Simulation summary

HSE06+BSE predicts that KZrF5 (space group #71) ((001) plane strained biaxially by -1%) has a binding energy E_bind of the lowest momentum-direct exciton of 3.602 eV, an energy of the lowest optically active exciton of 6.830 eV and a RI at 589 nm (incl. excitons) of 1.454.

HSE06+BSE predicts that SrAs2O6 (space group #12) has a binding energy E_bind of the lowest momentum-direct exciton of 0.770 eV, an energy of the lowest optically active exciton of 3.783 eV and a RI at 589 nm (incl. excitons) of 1.947.

HSE06+BSE predicts that KAlSe2O8 (space group #12) has a binding energy E_bind of the lowest momentum-direct exciton of 2.260 eV, an energy of the lowest optically active exciton of 3.743 eV and a RI at 589 nm (incl. excitons) of 1.691.

HSE06+BSE gives LiCa2AgBr6 (space group #146) a binding energy E_bind of the lowest momentum-direct exciton of 0.854 eV, an energy of the lowest optically active exciton of 3.764 eV and a RI at 589 nm (incl. excitons) of 2.009.

HSE06+BSE gives ScGaAl2N4 (space group #156) (-0.5% strain applied along the [0001] axis) a binding energy E_bind of the lowest momentum-direct exciton of 0.348 eV, an energy of the lowest optically active exciton of 3.948 eV and a RI at 589 nm (incl. excitons) of 2.442.

HSE06+BSE predicts that rhombohedral BN has a binding energy E_bind of the lowest momentum-direct exciton of 0.833 eV, an energy of the lowest optically active exciton of 5.169 eV and a RI at 589 nm (incl. excitons) of 2.209. Measurements on BN (hexagonal, P63/mmc) find an exciton binding energy of 150 meV (approximate). Measurements on BN (phase not stated) find a refractive index of 2.117 (at 589 nm, 4-coordinate polymorph).

HSE06+BSE gives hexagonal LiO (space group P63/mmc) (+4.5% shear strain between [0001] and [11-20]) a binding energy E_bind of the lowest momentum-direct exciton of 2.553 eV.

HSE06+BSE predicts that NaBTiO4 (space group #82) has a binding energy E_bind of the lowest momentum-direct exciton of 1.891 eV, an energy of the lowest optically active exciton of 4.351 eV and a RI at 589 nm (incl. excitons) of 1.859.

HSE06+BSE predicts that magnesite (MgCO3) (-4.5% strain applied along the [1-100] axis) has a binding energy E_bind of the lowest momentum-direct exciton of 3.315 eV, an energy of the lowest optically active exciton of 5.625 eV and a RI at 589 nm (incl. excitons) of 1.713. Experiment gives unstrained MgCO3 (magnesite, R-3c) a refractive index of 1.65 (orientation-averaged, visible, relative to air).

HSE06+BSE gives AsOF (space group P21) a binding energy E_bind of the lowest momentum-direct exciton of 1.122 eV, an energy of the lowest optically active exciton of 4.427 eV and a RI at 589 nm (incl. excitons) of 1.943.

HSE06+BSE gives BiAlF6 (space group #148) (at 8 GPa) a binding energy E_bind of the lowest momentum-direct exciton of 1.118 eV, an energy of the lowest optically active exciton of 5.879 eV and a RI at 589 nm (incl. excitons) of 1.735.

HSE06+BSE predicts that BaSbAsO6 (space group #149) has a binding energy E_bind of the lowest momentum-direct exciton of 0.693 eV and a RI at 589 nm (incl. excitons) of 1.934.

HSE06+BSE gives ZnAlBO4 (space group #82) ((001) plane strained biaxially by -0.8%) a binding energy E_bind of the lowest momentum-direct exciton of 0.594 eV, an energy of the lowest optically active exciton of 5.862 eV and a RI at 589 nm (incl. excitons) of 1.775.

HSE06+BSE predicts that SnHfSi2O8 (space group #10) has a binding energy E_bind of the lowest momentum-direct exciton of 0.534 eV and a RI at 589 nm (incl. excitons) of 1.950.

HSE06+BSE gives Au2N2C2SO (space group Pm) (+3% biaxial strain in the (001) plane) a binding energy E_bind of the lowest momentum-direct exciton of 1.287 eV.

HSE06+BSE predicts that SrC2-I ((001) plane strained biaxially by -1.5%) has a binding energy E_bind of the lowest momentum-direct exciton of 0.728 eV and a RI at 589 nm (incl. excitons) of 2.035.

G0W0+BSE predicts that dehydroxylated pyrophyllite (Al2Si4O11) ((001) plane strained biaxially by +1.5%) has a binding energy E_bind of the lowest momentum-direct exciton of 1.136 eV, an energy of the lowest optically active exciton of 5.995 eV and a RI at 589 nm (incl. excitons) of 1.580.

HSE06+BSE predicts that FrKF2 (space group #166) has a binding energy E_bind of the lowest momentum-direct exciton of 0.953 eV, an energy of the lowest optically active exciton of 6.073 eV and a RI at 589 nm (incl. excitons) of 1.603.

HSE06+BSE gives TeSO4 (space group #46) a binding energy E_bind of the lowest momentum-direct exciton of 0.671 eV, an energy of the lowest optically active exciton of 4.031 eV and a RI at 589 nm (incl. excitons) of 2.216.

HSE06+BSE predicts that SrHfNb2O8 (space group P-3m1) (on the lattice of SrHfV2O8) has a binding energy E_bind of the lowest momentum-direct exciton of 1.080 eV, an energy of the lowest optically active exciton of 4.841 eV and a RI at 589 nm (incl. excitons) of 2.024.

HSE06+BSE predicts that Zn2TiO4 (space group Pbam) has a binding energy E_bind of the lowest momentum-direct exciton of 0.589 eV, an energy of the lowest optically active exciton of 3.398 eV and a RI at 589 nm (incl. excitons) of 2.306. Measurements on Zn2TiO4 (Fd-3m) find a refractive index of 2.17 (at 589 nm).

HSE06+BSE gives Si2S3O (space group #5) a binding energy E_bind of the lowest momentum-direct exciton of 0.513 eV and a RI at 589 nm (incl. excitons) of 2.290.

HSE06+BSE predicts that YNbO4 (space group #13) has a binding energy E_bind of the lowest momentum-direct exciton of 1.075 eV, an energy of the lowest optically active exciton of 4.881 eV and a RI at 589 nm (incl. excitons) of 2.225.

HSE06+BSE gives Na2AgScCl6 (space group #148) a binding energy E_bind of the lowest momentum-direct exciton of 1.093 eV, an energy of the lowest optically active exciton of 3.841 eV and a RI at 589 nm (incl. excitons) of 1.977.